Simulation summary

Ir1 Mg1 Sc1 Zr1 (F-43m), In_Mg defect, substituted fraction x = 1/8 by DFT (r2SCAN) -> calculated HOMO-LUMO gap 0.000 eV
FeC6N6H8O2 (C2/m) by hybrid DFT (HSE06) -> calculated HOMO-LUMO gap 3.226 eV, largest atomic spin magnetic moment 3.619 μ_B
Ag2 Cd1 Ge1 S4 (Pmn2_1), Re_Ge defect, substituted fraction x = 1/4 by LC-ωPBE -> calculated HOMO-LUMO gap 6.136 eV, total spin moment m_s of the cell 1 μ_B, largest atomic spin magnetic moment 0.612 μ_B
LiBaP (P-6m2), neutral P vacancy, 54-atom cell by r²SCAN+D4 -> calculated HOMO-LUMO gap 0.000 eV
Ga6P3AsSb2 (P3m1), Se substituting for Sb (site 2 of 2), 1 in 6 by DFT (r2SCAN) -> calculated HOMO-LUMO gap 0.000 eV
Cr1 N3 Sr2 (P-1), La_Sr defect (site 1 of 2), substituted fraction x = 1/12 by hybrid DFT (HSE06) -> calculated HOMO-LUMO gap 0.000 eV
ordered In0.875Ga0.125As (Cmm2), neutral Ga_As defect (site 1 of 4), calculated in a cell of 32 atoms by hybrid DFT (HSE06) -> calculated HOMO-LUMO gap 0.000 eV
C40 CrSi2 (P6222), Ru substituting for Si, 1 in 18 by DFT (PBEsol) -> calculated HOMO-LUMO gap 0.000 eV
ordered PbS0.75Se0.25 (Fmm2), Sb_Pb defect (next to 5 S and 1 Se), substituted fraction x = 1/16 by DFT-LDA -> calculated HOMO-LUMO gap 0.000 eV
Ca2 N2 Ni1 (I4/mmm), Pd_Ni defect, substituted fraction x = 1/6 by DFT (PBEsol) (remark: doubtful: it relaxed to a cell whose proportions differ from the given one's by over 8%) -> calculated HOMO-LUMO gap 0.000 eV
Ge12 Si1 Sn1 (R3m), neutral v_Ge defect (site 9 of 12), calculated in a cell of 42 atoms by GFN1-xTB (tight binding) -> calculated HOMO-LUMO gap 0.000 eV
Al2 P2 Sr1 (P6_3/mmc), Pb_Al defect, substituted fraction x = 1/12 by DFT (PBEsol) -> calculated HOMO-LUMO gap 0.000 eV
In3 Sc1 Se6 Y2 (C2/m), Gd_Y defect, substituted fraction x = 1/6 by HSE12 (remark: doubtful) -> calculated HOMO-LUMO gap 1.178 eV
Cu3PS4 (Pmn21), Fe substituting for P, 1 in 4 by DFT (PBEsol) -> calculated HOMO-LUMO gap 0.000 eV
Ge4 Se1 Sn3 Te6 (R3m), P_Se defect, substituted fraction x = 1/4 by rev-vdW-DF2 -> calculated HOMO-LUMO gap 0.000 eV
In2 N1 P1 (P3m1), Ge_In defect (site 2 of 6), substituted fraction x = 1/18 by DFT (PBEsol) -> calculated HOMO-LUMO gap 0.000 eV